DFT results

An O dopant on a N site in GaAlNP (Pmc2₁) (1 in 8) was studied in WC (remark: doubtful: it includes the strain energy of another functional's geometry), where its substitution energy equals -1.9 eV.
A P dopant on a Se site (site 3 of 4) in AsSe₂ (C2/m) (1 in 24) was studied in r2SCAN+D3(BJ), where its substitution energy equals 0.7 eV.
Within r2SCAN meta-GGA, a Se dopant on a Te site (4-fold site) in Sc₃Te₄ (P1̄) (1 in 20) is found to have a substitution energy of -0.8 eV.
Within DFT (PBEsol), an Y dopant on a Sc site in Ba₃Sc₂ZrO₉ (P3̄m1) (1 in 4) is found to have a substitution energy of 0.7 eV.
A Na dopant on a Nb site in Nb₃Te₄ (P6₃/m) (1 in 18) was studied in TM (remark: doubtful: it includes the strain energy of another functional's geometry), where its substitution energy equals 0.9 eV.
Fe substituting for Mn in MnRu2Sb (Fm-3m) (1 in 8) was studied in MACE-MPA-0 (machine-learned potential), where its substitution energy equals 0.5 eV.
Within DFT (PBEsol), a Rh dopant on a Lu site in beta-lutetium disilicate (1 in 6) is found to have a substitution energy of 8.7 eV.
An In dopant on a Ga site (next to 1 N) in Ga₃N₂P (P3m1) (1 in 12) was studied in r2SCAN meta-GGA, where its substitution energy equals 1.8 eV.
Within optB88-vdW, Ge substituting for Al (site 2 of 2) in Ti12NiAl3 (P4/mmm) (1 in 6) (remark: doubtful: it includes the strain energy of another functional's geometry) is found to have a substitution energy of -0.5 eV.
Within r2SCAN meta-GGA, an Au dopant on a Ni site (13-fold site) in Fe₃Co₄Pt₃Ni₂ (Pm) (1 in 6) is found to have a substitution energy of 0.7 eV.
An Al dopant on a Ge site (site 2 of 3) in SnGe₆Si (I4̄) (1 in 24) was studied in r2SCAN meta-GGA, where its substitution energy equals 0.3 eV.
Ta substituting for Ti in Ti2RuAu (P4/mmm) (1 in 16) was studied in HSE06 hybrid DFT (remark: doubtful: the cells may differ in a second way, such as a distortion that only some of them made, so their differences needn't come from the stated change), where its substitution energy equals 0.3 eV.
An O dopant on a S site (next to 2 Cd, 1 Cu and 1 Ga) in CuCdGaS₃ (Cm) (1 in 18) was studied in DFT (PBEsol), where its substitution energy equals -0.8 eV.
Pb substituting for Sb in AgSbS2 (Pnma) (1 in 8) was studied in r2SCAN meta-GGA, where its substitution energy equals 0.0 eV.
A Sb dopant on a Si site in Hf₅Si₃ (P6₃/mcm) (1 in 12) was studied in DFT (PBEsol), where its substitution energy equals 0.9 eV.
Within MACE-MPA-0 (machine-learned potential), a Hf dopant on an Al site in TiSi2-type RuAl₂ (1 in 16) is found to have a substitution energy of 0.8 eV.